First-principles data

Formula; Symmetry; Case; Method; Remark; Result
H⁻ + Ta channel in DEA to gaseous TaH; -; -; CCSD(T)//ωB97X-D3(BJ); "not checked against measurements; a ground state's spin is unsure; an atom's spin-orbit lowering may be too small"; thermodynamic threshold (T = 0 K) 1.63 eV
InGaZnO4; P2/m; Sn on In's site next to a vacancy of Zn, Ga and Zn ordered in rows, charge 0, spin 1/2, on the In site with 6 O at a mean 2.19 Å, about C1 symmetry, nucleus: Ga with 4 O at 1.82 to 1.89 Å, 2.41 Å from the atom with the most spin; HSE06 hybrid DFT; "this charge is never the stable one; the isotropic part lacks core polarization"; "gallium-69 contact hyperfine constant -54.0 MHz; dipolar hyperfine coupling T(⁶⁹Ga) (A∥ = A_iso + 2T) 1.05 MHz"
splitting of [BF3-OH]⁻ at its B-O bond by HF with water as the solvent; -; extra explicit H2O: 3, etchant: 1 mol/L, pathway: direct, no adduct; LC-ωPBE-D3(BJ)/SMD//B3LYP-D4; this method missed its lab check; "ΔG of the reactant complex vs. separated reactants (25 °C) 18.2 kJ/mol; transition-state free energy relative to infinitely separated reactants at 25 °C (B–F bond forms as B–O bond breaks) 119.7 kJ/mol; ΔG(separated reactants → product complex) at 25 °C 2.6 kJ/mol"
O-terminated TiN(111) with 1 ML O on the sites of the next N layer and H on 1/3 of the O atoms; -; pyridine adsorbed, in-plane cell area 0.93 nm²; r2SCAN+rVV10; -; "shortest distance from the molecule's N to the surface's H 1.61 Å; adsorbate net charge from Bader analysis 0.08 e"
4H-SiC; P63mc, #186; substitutional I on the C site, polytype 4H, site C_h, q = +3, N_def = 1E20 cm^-3, carrier scattering excluded, direction-averaged; r2SCAN + T-matrix and Boltzmann transport; "this method missed its lab check on dopants that give free carriers; the defect's scattering is probably a little low"; "relative decrease in lattice thermal conductivity κ_L at room temperature 68 %; thermal resistivity increment ΔW (300 K) 4.9 m K/kW"
cubic Cu; Fm-3m, #225; freestanding nanowire (growth direction [100], diameter 0.92 nm), 21 atoms in one repeat length; r2SCAN meta-GGA; -; "average bond length change upon relaxation from the ideal cut -1.4 %; maximum transverse internuclear separation d_max in the wire 7.8 Å"
zinc-blende SiGe; F-43m; P on Ge's site next to a vacancy of Si, an ordered alloy, charge 0, spin 1/2, about Cs symmetry, nucleus: Si with 4 Ge at 2.39 to 2.43 Å, 5.91 Å from the atom with the most spin, mean of 2 alike; r2SCAN on HSE06 geometries; the isotropic part lacks core polarization; "²⁹Si isotropic hf coupling (A_xx + A_yy + A_zz)/3 -23.1 MHz; anisotropic HF interaction constant b for ²⁹Si (defined by A∥ = a + 2b) -4.17 MHz"
OH- and NH-terminated β-Si3N4(0001) (6.0 OH/nm², 6.0 NH/nm²); -; "bis(ethylcyclopentadienyl)ruthenium adsorbed on a full inhibitor layer of bis(dimethylamino)dimethylsilane (bound by SiMe2(NMe2)2 + H* → SiC4H12N* + C2H7N; 2.0 per nm²), less one molecule per cell,, cell footprint 1.50 nm², gas pressure set to 10 Pa"; transition-state theory on HSE06-D3(BJ)//r2SCAN+rVV10; "not checked against measurements; the slab has a lower form; with estimated vibrations"; log10(equilibrium coverage) of the molecularly adsorbed species at 250 °C, as a fraction of sites and with reactions neglected -3.5
gas-phase dissociative ionization e⁻ + AsH2(NHMe) → AsH(NHMe)⁺ + H + 2 e⁻; -; -; ωB97M-V//ωB97X-D3(BJ); not checked against measurements; thermodynamic threshold (T = 0 K) 9.88 eV
OH-terminated amorphous Al2O3 (7.2 OH nm⁻²); -; dicarbonyl(cyclopentadienyl)cobalt adsorbed, in-plane cell area 1.11 nm²; optB88-vdW//r2SCAN+rVV10; "not checked against measurements; includes a surface proton's move; one patch of a glass that a learned potential made; the slab has a lower form"; molecular ΔE_ads (negative for binding) -0.97 eV
cubic PtAl; P213, #198; free-standing (111) slab, 1.13 nm thick,, 16 atomic layers thick, inequivalent surfaces, Pt termination on top, cleaved 0.87 Å above the next Al plane, current in the [10-1] direction at 300 K; RPBE on rescaled r2SCAN geometries; not checked against measurements; "ballistic-limit G/W (chemical potential shift Δμ = -0.2 eV) 3.37 G₀/nm; ballistic-limit G/W (chemical potential shift Δμ = -0.1 eV) 3.58 G₀/nm; ballistic-limit G/W (chemical potential shift Δμ = +0.1 eV) 3.81 G₀/nm; ballistic-limit G/W (chemical potential shift Δμ = +0.2 eV) 3.32 G₀/nm"
isolated neutral Mg–As atom pair; -; lowest-lying electronic state obtained; scalar-relativistic r2SCAN; -; "highest occupied molecular orbital energy at a separation of 1.1 Å -6.01 eV; highest occupied molecular orbital energy at a separation of 1.2 Å -6.01 eV; highest occupied molecular orbital energy at a separation of 1.3 Å -5.83 eV; highest occupied molecular orbital energy at a separation of 1.4 Å -5.54 eV; highest occupied molecular orbital energy at a separation of 1.5 Å -5.26 eV; highest occupied molecular orbital energy at a separation of 1.6 Å -5.31 eV"
gas-phase reaction Al(NEtMe)3 + H2S → Al(NEtMe)2(SH) + HNEtMe; -; -; ωB97M-V//PBE0-D3(BJ); "not checked against measurements; the reactants first form a complex; the barrier from the reactants' complex may be much higher"; "one-step barrier height in enthalpy at 298 K with respect to the free reactants -12.8 kJ/mol; one-step Gibbs free energy barrier at 298 K and 1 bar relative to the separated reactants 34 kJ/mol; one-step Gibbs free energy barrier at 500 K and 1 bar relative to the separated reactants 68 kJ/mol; one-step Gibbs free energy barrier at 700 K and 1 bar relative to the separated reactants 101 kJ/mol"
the gas-phase reaction ZnFCl → ZnF + Cl; -; -; a collision-limit estimate on CCSD(T)//PBE0-D3(BJ); not checked against measurements; "log10 of an upper bound on the high-pressure rate constant in s⁻¹ at 200 °C -30.8; log10 of an upper bound on the high-pressure rate constant in s⁻¹ at 300 °C -22.6; log10 of an upper bound on the high-pressure rate constant in s⁻¹ at 400 °C -16.8"
suspended 4-cation-layer-thick TiO2 membrane cut parallel to the (101) plane of anatase (I41/amd); -; (2×1) cell, NH-for-O substitution at a coverage of 2 per 39 Å² on each side; r2SCAN+rVV10; not checked against measurements; "ECoN in cation layer 1 from the surface (mean of both sides) 5.0; ECoN in cation layer 2 from the surface (mean of both sides) 5.9"
aqueous cleavage of the Si-F bond of Si(OSiH3)3-F (a cluster model of fluorinated SiO2) by H3PO4; -; 3 additional explicit H₂O, etchant at 1 mol L⁻¹, associative reaction path; ωB97M-V/SMD//B3LYP-D4; this method missed its lab check; "ΔG of the reactant complex vs. separated reactants (25 °C) 29.5 kJ/mol; G_rel of the intermediate (adduct, 25 °C, separated reactants as reference) 50.3 kJ/mol; free-energy change from the separated reactants to the second transition state (Si–F bond scission accompanied by hydrogen transfer) at 25 °C 73.0 kJ/mol; ΔG(separated reactants → product complex) at 25 °C 44.5 kJ/mol"
adsorbed Ti(CH3) on Al-terminated Al3Ti(110); -; -; rev-vdW-DF2; -; "q_Bader(ads) 0.01 e; change in work function due to adsorption of one adsorbate per 1.4 nm² -0.35 eV; highest harmonic vibrational frequency of the adsorbate 3019 cm^-1"
clean (-111) surface of monoclinic ZrO2; -; ordered monolayer of the thiol C6H6S (R-SH → RS* + H*, R = phenyl, H* on a surface anion); r2SCAN+rVV10 on rev-vdW-DF2 geometries; "not checked against measurements; a small difference, which magnifies errors; at one density or more, protons moved, so the layer isn't quite the equation's product"; ΔE_rxn per additional molecule for a coverage change from 2.25 to 4.51 nm⁻² (exothermic if negative) -0.7 eV
SiClF* on Si-terminated IrSi(011) (setting with b < a < c); -; -; rev-vdW-DF2; -; "q_Bader(ads) 0.62 e; change in work function due to adsorption of one adsorbate per 1.57 nm² 0.19 eV; highest harmonic vibrational frequency of the adsorbate 830 cm^-1"
isolated neutral Y–Lu atom pair; -; vs. E_cm, classical scattering on the repulsive part of V(r), lowest state found; scalar-relativistic LDA; not checked against measurements; "momentum-transfer cross section at 100 eV 4.91 Å²; momentum-transfer cross section at 300 eV 3.17 Å²; momentum-transfer cross section at 1000 eV 1.81 Å²; momentum-transfer cross section at 3000 eV 1.01 Å²"
dissociative (e,2e) ionization of gas-phase Zn(SiH3)2 to SiH3⁺ and neutral Zn(SiH3); -; -; PBE0-D3(BJ)//ωB97X-D3(BJ); not checked against measurements; thermodynamic threshold (T = 0 K) 10.97 eV
N dangling bond (backed by two Si) with O in place of the N near the interface of nitrided SiO2 on Si0.75Ge0.25(110) strained to Si; -; 0.2 angstroms inside the Si0.75Ge0.25 from interface 2; r2SCAN meta-GGA; "one site in one model; shallow levels aren't counted"; stable charge state across the Si0.75Ge0.25 band gap 0.00 e
wurtzite GaN; -; Al interstitial defect, +3 charge state, excluding phonon scattering by free carriers, isotropic average; PBEsol (partly with r2SCAN force constants) + T-matrix and Boltzmann transport; "the same calculation in r2SCAN missed its lab check on dopants that give free carriers; the defect's scattering is probably a little low"; "lattice contribution to the thermal conductivity at room temperature with 1 × 10¹⁷ defects per cm³ 223 W/mK; lattice thermal conductivity at room temperature for a defect concentration of 1 × 10¹⁸ cm⁻³ 214 W/mK; lattice thermal conductivity (LTC) with 1 × 10^19 defects/cm^3 at room temperature 162 W/mK; lattice thermal conductivity at room temperature for a defect concentration of 1 × 10²⁰ cm⁻³ 72.8 W/mK"
CH3CH(CH3)CH(CH3)CH3* → CH3CH(CH3)C(CH3)CH3* + H* on Ru(10-15); -; -; optB88-vdW//rev-vdW-DF2; the same calculation in rev-vdW-DF2 missed its lab check; "transition-state energy relative to the adsorbed reactant 0.57 eV; E_TS relative to the gas-phase reactant -0.39 eV"
R3m InGaZnO4 with 25% of the Zn atoms replaced by Ge (3.1×10²¹ cm⁻³); -; crystal with separate Ga and Zn layers, neutral dopants in a periodic supercell, undoped r2SCAN lattice parameters, without SOC; TASK on r2SCAN geometries; the same calculation in HSE06 missed its lab check; "calculated E_g(charged) − E_g(neutral) for the undoped host with as many extra electrons in jellium -0.173 eV; optical bandgap increase of the undoped host with as many excess electrons in a homogeneous neutralizing background 2.518 eV; electron effective mass from the plasma frequency (undoped host in jellium, same n) 0.762 m₀; bare plasma frequency ω_p of the dopant-free host with equally many electrons in jellium 3.33 eV"
gaseous SiHMe3; -; name: trimethylsilane; binary-encounter-Bethe (BEB) theory on Hartree-Fock orbitals with an ωB97M-V threshold; not checked against measurements; "electron-impact TICS at 100 eV 12.1 Å²; electron-impact TICS at 200 eV 9.36 Å²; electron-impact TICS at 500 eV 5.37 Å²; electron-impact TICS at 1000 eV 3.22 Å²"
SiMe3(OMe) adsorbed on bare Ge(100), with buckled dimers (p(2×2)); -; not dissociated, surface concentration 0.78E14 cm-2; RPBE-D3//r2SCAN+rVV10; the same calculation in r2SCAN+rVV10 missed its lab check; adsorbate binding energy E_b (more negative = stronger binding) -0.65 eV
Bi substituting for Al at the Σ7 (321)[-111] symmetric tilt grain boundary in fcc Al; -; one Bi atom per 0.30 nm² of boundary, pulled along its normal at 0 K with the lateral lattice held, 52-site bicrystal 4.9 Å across at its narrowest with boundaries 14 Å apart; DFT (PBEsol); "not checked against measurements; the boundary with Bi gave way in part first, so it may depend much on the loading steps"; change in peak tensile stress relative to the pristine grain boundary -14.9 %
amorphous In-Ga-O with In:Ga = 1:2; -; "Ga atom (bonded to 5 O; 3.87 Å from the defect) at an O vacancy (charge 0; the missing O was bonded to 2 In and 1 Ga; nearest metals Ga at 1.6 Å, In at 1.9 Å, In at 2.4 Å, Ga at 3.0 Å and Ga at 3.4 Å)"; HSE06 on r2SCAN geometries; "such values missed their lab check; a learned potential made the glass"; ⁷¹Ga quadrupole coupling C_Q (eQV_zz/h) -16.3 MHz
methylated a-SiO2 representing SiOCH, with surface densities of 2.8 nm⁻² for Si-CH3 and 1.4 nm⁻² for OH; -; reaction O-H* + MoO2Br2 → O-MoOBr2(OH)*, in-plane cell area 1.45 nm²; HSE06-D3(BJ)//r2SCAN+rVV10; "r2SCAN+rVV10 missed its lab check on barriers; one patch of a glass that a learned potential made; the slab may have a lower form"; "barrier height measured from the adsorbed state 1.25 eV; apparent activation energy relative to the separated reactants 0.30 eV"
the aqueous oxidation of the Si-H bond of Si(AsH2)(SiH3)(OH)-H (a cluster model of silicon with arsenic) by peracetic acid; -; 3 further explicit waters, etchant at 1 mol/L, one-step oxidation; PBE0-D3(BJ)/SMD//B3LYP-D4; "this method missed its lab check; the change with temperature is unreliable"; lg(k/s⁻¹) per bond from Eyring theory at 80 °C and c(etchant) = 1 mol/L -2.7
bare silicon (100) with p(2×2) dimer buckling; -; recoil ejection of Si from the surface, kick 25° from the outward normal at a random open azimuth to the Si atom, which has 3 Si-Si bonds to the surface and is outermost, 1.18 nm² cell at 0 K; r2SCAN molecular dynamics; not checked against measurements; "estimated outward kinetic energy of the ejected Si atom after a recoil of 9.555 eV 0.23 eV; estimated outward kinetic energy of the ejected Si atom after a recoil of 10.12 eV 0.95 eV"